Computed values

1. TiCr2NbO8 [C222]: SevenNet-l3i5 (machine-learned potential) frequency of the lowest Γ-point optical mode (negative values denote imaginary frequencies) -256.1 cm^-1
2. InPS2Se2 [P1]: HSE06 frequency of the lowest Γ-point optical mode (negative values denote imaginary frequencies) 59.48 cm^-1
3. C7H9N [C2/c, no. 15]: HSE06+D3 frequency of the lowest Γ-point optical mode (negative values denote imaginary frequencies) 45.53 cm^-1
4. Pt13Pd2 [P-1, no. 2]: PET-OMat-S (machine-learned potential) frequency of the lowest Γ-point optical mode (negative values denote imaginary frequencies) 70.82 cm^-1
5. AgBSi4N4 [P-43m]: PBEsol frequency of the lowest Γ-point optical mode (negative values denote imaginary frequencies) -51.35 cm^-1, optical anisotropy Δn (n_e − n_o) 0.000
6. Pd5Os4 [I4/mmm, no. 139]: PBEsol frequency of the lowest Γ-point optical mode (negative values denote imaginary frequencies) 88.46 cm^-1
7. Pb5CoGd [P4/mmm, no. 123]: PBEsol frequency of the lowest Γ-point optical mode (negative values denote imaginary frequencies) 39.30 cm^-1
8. As2OS2 [P4/nmm, no. 129]: HSE06+D3(BJ) frequency of the lowest Γ-point optical mode (negative values denote imaginary frequencies) -327.4 cm^-1
9. ordered IrGe0.5Si0.5 [P4/nmm, no. 129]: PET-OMat-S (machine-learned potential) frequency of the lowest Γ-point optical mode (negative values denote imaginary frequencies) 37.22 cm^-1
10. TaCoSi [R-3m]: HSE06 frequency of the lowest Γ-point optical mode (negative values denote imaginary frequencies) 156.9 cm^-1
11. Pb2Al4CoGd2 [I4/mmm, no. 139]: MACE-MPA-0 (machine-learned potential) frequency of the lowest Γ-point optical mode (negative values denote imaginary frequencies) 45.50 cm^-1
12. Hf3Co2Ge4 [C2/m, no. 12]: PBEsol frequency of the lowest Γ-point optical mode (negative values denote imaginary frequencies) 54.70 cm^-1